## LaAlO₃ (amorphous), one H2 molecule, at rest in the deepest energy well of a single cell, centered 2.38 Å from the closest atom of the undisturbed matrix, with a closest contact of 2.18 Å between H and O
r²SCAN+rVV10 results
remark: a learned potential made the glass; a lower site may be missing
molecular Bader charge: -0.02 e
intramolecular bond length: 0.762 angstrom
max. atomic displ. (host atoms): 0.16 angstrom
ΔE_strain of the amorphous host: 0.06 eV

## TiSi₂O₆ (amorphous), one CO molecule, at one cell's bottleneck, in a ring of 1 Ti, 7 Si and 8 O atoms, centred 1.7 Å from the nearest atom of the undisturbed glass, closest contact O to O 2.58 Å, at the transition state
r²SCAN+rVV10 results
remark: a learned potential made the glass
molecular Bader charge: -0.03 e
intramolecular bond length: 1.139 angstrom
max. atomic displ. (host atoms): 1.03 angstrom
ΔE_strain of the amorphous host: 0.36 eV

## GeS₂ (amorphous), one CO molecule, at the transition state in the bottleneck of one simulation cell, centered 2.46 Å from the nearest atom of the unperturbed glass, shortest contact O···S 3.00 Å
r²SCAN+rVV10 results
remark: a learned potential made the glass
molecular Bader charge: -0.04 e
intramolecular bond length: 1.136 angstrom
max. atomic displ. (host atoms): 0.77 angstrom
ΔE_strain of the amorphous host: 0.33 eV

## As₂Se₃ (amorphous), one CO2 molecule, at rest in the deepest energy well of a single cell, centered 2.37 Å from the closest atom of the undisturbed matrix, with a closest contact of 2.97 Å between O and As
r²SCAN+rVV10 results
remark: a learned potential made the glass
molecular Bader charge: -0.10 e
maximum intramolecular bond distance: 1.171 angstrom
max. atomic displ. (host atoms): 0.92 angstrom
ΔE_strain of the amorphous host: 0.18 eV